First-principles data

Compound & Space group & System & Method & Result & experiment \\
\hline
PON & I4$_{1}$/a & - & a learned potential, Reuss's bound at 300 K, on a structure that the potential relaxed and DFT didn't & Reuss-averaged bulk modulus B$_{R}$ at 300 K (ML potential) 9.6 GPa & PON (cristobalite-type, I-42d): bulk modulus = 83 GPa (298 K, nonhydrostatic compression, Birch-Murnaghan fit spanning a subtle transition at 12-20 GPa, synchrotron X-ray diffraction) \\
ordered W$_{0.5}$Mo$_{0.5}$O$_{2}$H & P$\bar{1}$ & - & r2SCAN+U & largest local moment 1.75 μ_B; spontaneous magnetization 0.00 T; magnetic energy difference ΔE = E$_{other}$ − E$_{FM}$ (lowest-energy other order) -25 meV per magnetic atom & - \\
BeAl$_{2}$HfN$_{4}$ & Pc & - & DD-r2SCANH with spin-orbit coupling & calculated VBM–CBM gap 5.55 eV & - \\
BPO$_{4}$ & I$\bar{4}$ & temperature: 300, grain: 20 & Boltzmann equation in PET-MAD, on a structure that the potential relaxed and DFT didn't & off-diagonal share of the lattice thermal conductivity at 300 K in an MLIP-based BTE calculation 0.51 %; fraction of the scattering of heat-carrying phonons arising from four-phonon (4ph) processes at 300 K in a Boltzmann transport calculation with a machine learning interatomic potential (MLIP) 10.4 %; phonon mean-free-path at a normalised accumulated thermal conductivity of 0.5 at 300 K (Peierls–Boltzmann equation, ML interatomic potential) 40.6 nm; κ$_{ph}$(300 K) along a from Boltzmann transport with a machine-learned force field 45.86 W/m·K; BTE-calculated LTC along the b axis at 300 K using a machine-learning force field (MLFF) 45.86 W/m·K; MLIP-based BTE lattice thermal conductivity along c at 300 K 39.01 W/m·K & - \\